Computed values

Formula  Space group  System  Theory  Remark  Lowest optical phonon at the zone centre (negative if imaginary) [cm⁻¹]
CrB-type MnB  -  -  DFT (PBEsol)  -  261.0
tetragonal AlFeLa2O6  #87  -1.5% biaxial strain in the (001) plane  r2SCAN meta-GGA  not the ground state  -34.38